CdMgZn2S3Se [Cm] / r²SCAN / m<sub>e</sub>*: 0.19 mₑ
CsYCdN<sub>2</sub> [P222] / PBEsol / m<sub>e</sub>*: 0.28 mₑ
In<sub>10</sub>AlGaTe<sub>12</sub>, isolated sheet / AM05 / m<sub>e</sub>*: 0.17 mₑ
ordered Ge<sub>0.5</sub>Si<sub>2.5</sub>N<sub>4</sub> [Pm] / r²SCAN / m<sub>e</sub>*: 0.44 mₑ
BiBr3 [P-31m], sheet, 2 layers / PBE+D3(BJ) / m<sub>e</sub>*: 0.47 mₑ
AlInGaB<sub>3</sub>N<sub>3</sub>P<sub>3</sub> [P3] / PBE+D3(BJ) / m<sub>e</sub>*: 0.26 mₑ
Ga<sub>2</sub>Al<sub>2</sub>GeO<sub>8</sub> [C2/m] / WC / m<sub>e</sub>*: 0.33 mₑ
Zr2SiGeO8 [Pmmm] / PBEsol / m<sub>e</sub>*: 0.38 mₑ